We ran PET-MAD-S 1.6 (machine-learned potential) on Al3 Pd5 (space group Cmmm, orthorhombic) and found that its softest optical mode frequency at q = 0 (negative if unstable) is 26.85 cm⁻¹.
We ran MACE-MPA-0 (machine-learned potential) on Bi1 Sc1 Zn1 (space group P4/nmm, tetragonal) (remark: doubtful: it relaxed to a cell whose proportions differ from the given one's by over 8%; without LO-TO splitting) and found that its highest phonon wavenumber at q = 0 (without LO–TO splitting) is 179 cm⁻¹.
When Cu3 Ge2 O6 Zn1 (space group P4mm, tetragonal) is calculated with rVV10 (remark: doubtful), the maximum local spin moment is 0.154 μB.
When wurtzite-stannite Cu2HgSiS4 is calculated with DFT (r2SCAN), the formation energy is -0.5 eV atom⁻¹.